Crystal & Space group & Method & Absorption threshold for vertical transitions at α = 10 μm⁻¹ [eV] \\
\hline
Cr₂SeSBr₂ & Pmm2 & r²SCAN+rVV10 shifted to the HSE06 gap & 1.78 \\
Ta₄OTe₉I₄ & C2/c & r²SCAN+rVV10 shifted to the HSE06 gap & 2.10 \\
MgMn5Ti(PO4)6 & P1 & r²SCAN+U shifted to the HSE06 gap & 4.08 \\
C₁₅H₁₄CuIN₆O₂ & P1̄ & r²SCAN+rVV10 shifted to the HSE06 gap & 4.70 \\